gas-phase dissociative electron attachment e⁻ + BMe2(SiCl3) → BMe2 + SiCl3⁻ by B2GP-PLYP-D3(BJ)//ωB97X-D3(BJ) (remark: not checked against measurements) -> thermodynamic threshold (T = 0 K) 0.94 eV
appearance of Ti⁺ from gas-phase TiCl under electron impact (co-products: Cl + 2 e⁻) by PBE0-D3(BJ)//ωB97X-D3(BJ) (remark: not checked against measurements) -> thermodynamic threshold (T = 0 K) 11.12 eV
electron-impact ion-pair formation from gas-phase IrFCl2 giving IrCl2⁺ and F⁻ by CCSD(T)//ωB97X-D3(BJ) (remark: not checked against measurements) -> thermodynamic threshold (T = 0 K) 9.79 eV
process BCl2(NH2)(g) + e⁻ → BCl(NH2)(g) + Cl⁺(g) + 2e⁻ by PBE0-D3(BJ)//ωB97X-D3(BJ) (remark: not checked against measurements) -> thermodynamic threshold (T = 0 K) 18.07 eV
gas-phase reaction e + RhBr(CO)2 → CO⁺ + RhBr(CO) + 2e by B2GP-PLYP-D3(BJ)//ωB97X-D3(BJ) (remark: not checked against measurements) -> thermodynamic threshold (T = 0 K) 16.16 eV
the gas-phase dissociative electron attachment e⁻ + ZnBr → Zn + Br⁻ by PBE0-D3(BJ)//ωB97X-D3(BJ) (remark: not checked against measurements) -> thermodynamic threshold (T = 0 K) -1.51 eV
SH⁻ formation from Ge(SH)2 by gas-phase DEA with loss of neutral Ge(SH) by CCSD(T)//ωB97X-D3(BJ) (remark: not checked against measurements) -> thermodynamic threshold (T = 0 K) 0.99 eV
gas-phase dissociative ionization e⁻ + Cu(acac)(C2H4) → Cu(acac) + C2H4⁺ + 2 e⁻, acac: acetylacetonato by r2SCAN-D4//ωB97X-D3(BJ) (remark: not checked against measurements) -> thermodynamic threshold (T = 0 K) 12.19 eV
O-loss channel forming SiCl2⁻ in DEA to gaseous SiOCl2 by PBE0-D3(BJ)//ωB97X-D3(BJ) (remark: not checked against measurements) -> thermodynamic threshold (T = 0 K) 4.03 eV
H-loss channel forming Mn(CO)⁻ in DEA to gaseous MnH(CO) by B2GP-PLYP-D3(BJ)//ωB97X-D3(BJ) (remark: not checked against measurements; spin-contaminated) -> thermodynamic threshold (T = 0 K) 1.87 eV
gas-phase dissociative electron attachment e⁻ + As(OMe)3 → As(OMe)2⁻ + OCH3 by PBE0-D3(BJ)//ωB97X-D3(BJ) (remark: not checked against measurements) -> thermodynamic threshold (T = 0 K) 2.23 eV
gas-phase dissociative electron attachment e⁻ + SnMe(CF3) → SnMe⁻ + CF3 by B2GP-PLYP-D3(BJ)//ωB97X-D3(BJ) (remark: not checked against measurements) -> thermodynamic threshold (T = 0 K) 1.59 eV